Calculated properties

Within r2SCAN+rVV10, NbSe3 (space group P21/m) is found to have an E_exf per unit area of 26.9 meV/Å², an exfoliation energy of 62 meV per atom, a monolayer DOS at EF of 0.32 per eV per atom, a monolayer work function of 4.79 eV and an overall nucleus-to-nucleus thickness of the 2D sheet of 6.15 angstrom.
Mg on Cu's site in Cu2ZnSiSe4 (space group Pmn21) was studied in HSE, where its transition level ε(+/0) measured from the VBM equals 1.73 eV and its transition level ε(+/0) measured down from the CBM equals 0.02 eV.
the (101̄0) F₆MnSnV surface (space group P3̄1c) (outermost layer Mn (out of MnV), subsurface half a layer of F, half a layer of F, V (out of MnV) and Sn₂F₄) was studied in r2SCAN+U, where its height of occupied surface states above the valence-band maximum (VBM) equals 0.23 eV and its isotropic part of the surface stress tensor (positive for tension) equals 0.5 N/m.
Within r2SCAN with HSE06 band edges, N vacancy in YAl7N8 (space group Cm) (site 2a at 0.7 0 0.01) (remark: further charges may be stable) is found to have a PL FWHM (300 K, electron capture, initial charge +2) of 0.62 eV.
Within PBE0, the silicon–lanthanum complex (Si_Hf–La_Hf) in monoclinic HfO₂ (remark: some electrons of La_Hf–Si_Hf(-3) may be the host's own; some electrons of Si_Hf(-2) may be the host's own) is found to have a complex binding energy ((La_Hf-Si_Hf)³⁻ from La_Hf⁻ + Si_Hf²⁻, positive = bound) of 0.03 eV.
The (101) surface of BaMg2Si2 (space group I4/mmm) (ending in half a plane of Ba over Mg) was studied in r²SCAN, where its electron work function equals 1.9 eV.
Fluorine substituting for oxygen (F_O) in cubic O₂Zn was studied in r2SCAN with HSE06 band edges (remark: further charges may be stable), where its unpaired electron count at charge 0 equals 1 and its unpaired electron count at charge -1 equals 0.00.
Chromium substituting for sodium (Cr_Na) in BNa₂O₃Rb (space group Pmmn) was studied in r2SCAN with HSE06 band edges, where its unpaired electron count at charge +2 equals 3, its unpaired electron count at charge +1 equals 4 and its unpaired electron count at charge 0 equals 5.
Within r2SCAN+rVV10 with HSE06 band edges, the sulfur vacancy (V_S) in P₆S₁₈Zn₄ (space group C2/m) (Wyckoff 4i, at 0.4 0 0.12 in direct coordinates) (remark: further charges may be stable; From another starting structure this defect rearranged the whole cell, so a lower form exists, its energies are upper limits, and its levels may be wrong) is found to have a ZPL energy for hole capture by the -1 charge state of 2.19 eV, a reorganization energy for hole capture by the q = -1 defect of 1.46 eV, an average phonon energy for hole capture in charge state -1 of 13 meV, a lower-bound estimate of the Huang–Rhys parameter S for hole trapping in charge state -1 of 108.3, a classical NMP hole-capture barrier (initial charge state -1) of 0.09 eV and a free-to-bound emission peak (radiative hole capture, initial q = -1) of 0.73 eV.
Within HSE, the (111) surface of PbS (space group Cmcm) (ending in PbS over PbS, from the bulk band edges) is found to have a conduction band minimum below the vacuum level of 3.5 eV. Measurements on PbS (Fm-3m) find an electron affinity of 4.6 eV (300 K).
the (100) AsFeS surface (space group P2₁/c) (outermost layer As, subsurface Fe) was studied in r²SCAN, where its surface energy equals 1.2 J/m2.
Ba8Rh3Ag (space group R-3m) was studied in r2SCAN+rVV10, where its layer strain upon isolation from the bulk equals -0.5 %, its bulk interlayer spacing equals 7.07 angstrom and its shortest interatomic distance between layers equals 4.54 angstrom.
Within HSE, the (110) CdCu₂Se₃SiTe surface (space group Cm) (outermost layer half a layer of Cd, subsurface Te, from the bulk band edges) is found to have a VBM depth below vacuum of 5.2 eV.
Within DD-RSH-CAM, nitrogen substituting for sulfur (N_S) in CdHg₂S₄Zn (space group I4̄2m) (remark: further charges may be stable) is found to have a transition level ε(3+/2+) measured from the VBM of 0.58 eV, a transition level ε(3+/2+) measured down from the CBM of 1.15 eV, a transition level ε(2+/-) measured from the VBM of 0.85 eV and a transition level ε(2+/-) measured down from the CBM of 0.88 eV.
Within r²SCAN, a random substitutional alloy of Cu₂ZnGe₀.₂₅Sn₀.₇₅S₄ (space group I4̄2m) is found to have a ΔH_mix of 2.2 meV per atom, an interaction parameter Ω of 0.095 eV per shared site, a D_calc of 4.56 g/cc and an excess volume relative to Vegard's law of 0.0 %.
Within r²SCAN, the fluorine–carbon complex (F_O–C_O) in bixbyite In₂O₃ (space group Ia3̄) (remark: C_O–F_O(+7) may not be converged; the host may rearrange around C_O–F_O(+5); C_O–F_O(+5) may not be converged) is found to have a transition level ε(7+/5+) measured from the VBM of 0.12 eV.
the (001) CaSb₂ surface (space group P2₁/m) (outermost layer Ca, subsurface Sb and, on the other side, outermost layer Sb, subsurface Sb) was studied in r2SCAN+rVV10, where its γ_avg equals 0.56 J/m2 and its mean direction-averaged surface stress (tensile positive) equals 1.5 N/m.
P on Si's site in Ag2CdSiTe4 (space group I-42m) was studied in r2SCAN+rVV10 with HSE06 band edges, where its PL FWHM (300 K, electron capture, initial charge +1) equals 0.23 eV.
A gold-on-silver antisite (Au_Ag) in fischesserite Ag₃AuSe₂ (at the defect's most favorable μ limit) was studied in r2SCAN with HSE06 band edges, where its formation energy with the Fermi level at midgap equals 0.51 eV.
Within r2SCAN+rVV10 with HSE06 band edges, the chlorine self-interstitial (Clᵢ) in ClOSc (space group Pmmn) is found to have a transition level ε(+/0) measured from the VBM of 1.79 eV, a transition level ε(+/0) measured down from the CBM of 4.21 eV, a transition level ε(0/-) measured from the VBM of 2.12 eV and a transition level ε(0/-) measured down from the CBM of 3.88 eV.
Within r²SCAN, the (001) Al₄FeMn surface (space group P4/mmm) (outermost layer Al, subsurface Fe and, on the other side, outermost layer Al, subsurface Mn) is found to have a γ_avg of 1.50 J/m2 and a mean direction-averaged surface stress (tensile positive) of 3.0 N/m.
A random substitutional alloy of NbP₀.₇₆₇As₀.₂₃₃ (space group I4₁md) was studied in r²SCAN, where its volume equals 16 Å3/atom.
the (001) CuO₁₄S₂Te₂Y₂ surface (space group P1̄) (outermost layer Y, subsurface O, from the bulk band edges) was studied in r²SCAN, where its VBM depth below vacuum equals 6.6 eV.
The oxygen self-interstitial (Oᵢ) in CN₂O₂Sm₂ (space group P3̄m1) (at the defect's most favorable μ limit) was studied in r2SCAN with HSE06 band edges, where its formation energy with the Fermi level at midgap equals 4.07 eV.
Within HSE, the (101) surface of TaVO5 (space group Pnma) (ending in O over 2 O and V, from the bulk band edges) is found to have a conduction band minimum below the vacuum level of 6.8 eV.
The (10-10) surface of LaPdTl (space group P-62m) (ending in half a plane of LaPdTl over Tl) was studied in r²SCAN, where its isotropic part of the surface stress tensor (positive for tension) equals 0.8 N/m.
Within r2SCAN with HSE06 band edges, aluminum substituting for germanium (Al_Ge) in ilmenite-type GeO₃Zn (space group R3̄) (remark: further charges may be stable) is found to have a ZPL energy for electron capture by the 0 charge state of 3.40 eV, a Franck-Condon shift dFC for capture of an electron by a center of charge 0 of 0.99 eV, an avg. phonon energy (e⁻ capture at q = 0) of 58 meV, a lower bound on the electron–phonon coupling strength (Huang–Rhys S) for electron capture at defect charge 0 of 16.9, a classical barrier for electron capture by multiphonon emission at a center of charge 0 of 1.48 eV and a free-to-bound emission peak (radiative electron capture, initial q = 0) of 2.41 eV.
Within r2SCAN with HSE06 band edges, cobalt substituting for titanium (Co_Ti) in Ag₂O₉Ti₄ (space group C2/m) (Wyckoff 4i, at 0.3 0 0.61 in direct coordinates) is found to have a transition level ε(+/0) measured from the VBM of 0.47 eV, a transition level ε(+/0) measured down from the CBM of 2.71 eV, a transition level ε(0/-) measured from the VBM of 0.88 eV, a transition level ε(0/-) measured down from the CBM of 2.30 eV, a transition level ε(-/2-) measured from the VBM of 1.47 eV and a transition level ε(-/2-) measured down from the CBM of 1.70 eV.
Within r²SCAN, the (001) La₃NOSe₂ surface (space group C2/m) (outermost layer Se, subsurface La) is found to have a calculated E_gap at the surface of 2.07 eV.
the (001) BiSbSe₃ surface (space group Pnma) (outermost layer Se, subsurface Sb, from the bulk band edges) was studied in HSE, where its conduction band minimum below the vacuum level equals 4.3 eV.
Within r2SCAN+rVV10 with HSE06 band edges, Rb on Cd's site in RbCdCl3 (space group Pnma) (remark: further charges may be stable) is found to have an unpaired electron count at charge 0 of 1 and an unpaired electron count at charge -1 of 0.00.
Within r²SCAN, the (101̄0) Co₃Si surface (space group P6₃/mmc) (outermost layer CoSi, subsurface 2 Co) is found to have an outward displacement of the outermost Si atoms relative to the slab centre of -0.09 angstrom and an outward displacement of the outermost Co atoms relative to the slab centre of -0.18 angstrom.